First-principles data

According to vdW-DF, neutral antisite Se on the W sublattice in ordered Mo₀.₅W₀.₅Se₂ [No. 164] (supercell size: 36 atoms) (remark: doubtful) has a net spin magnetic moment per cell of 0.403 μB and a highest spin moment of any atom of 0.126 μB.

At the DFT (PBEsol) level, a neutral P monovacancy (next to 3 B and 1 Ga) in GaBP₂ [No. 156] (supercell size: 36 atoms) shows a net spin magnetic moment per cell of 0.918 μB and a highest spin moment of any atom of 0.085 μB.

According to DFT (PBEsol), a neutral As monovacancy (site 2 of 5) in In₆PAs₅ [No. 1] (supercell size: 24 atoms) (remark: doubtful: the moment doesn't fit the electron count, so bands are partly filled on this k-mesh) has a net spin magnetic moment per cell of 0.569 μB and a highest spin moment of any atom of 0.076 μB.

According to DFT (LDA), a S atom occupying a P lattice site in Al₃PAs₂ [No. 156] (1-in-4 replacement) (remark: doubtful) has a net spin magnetic moment per cell of 0.169 μB and a highest spin moment of any atom of 0.032 μB.

According to DFT (r2SCAN), a Ga atom occupying a Si lattice site in Zn₃Si₂GeN₆ [No. 157] (1-in-6 replacement) (remark: doubtful: the moment doesn't fit the electron count, so bands are partly filled on this k-mesh) has a net spin magnetic moment per cell of 0.576 μB and a highest spin moment of any atom of 0.102 μB.

At the DFT (r2SCAN) level, As substituting for O (next to 1 Ti) in Ba2ZrTiO6 [P4mm] (1 in 24) shows a net spin magnetic moment per cell of 1 μB and a highest spin moment of any atom of 0.323 μB.

According to DFT (PBE), a Nb atom occupying a Zr lattice site in ZrO₂ [No. 62] (1-in-8 replacement) has a net spin magnetic moment per cell of 0.999 μB.

At the PW91 level, Cl substituting for O (site 1 of 2) in HfZrSi2O8 [I-4] (1 in 16) shows a net spin magnetic moment per cell of 1 μB and a highest spin moment of any atom of 0.542 μB.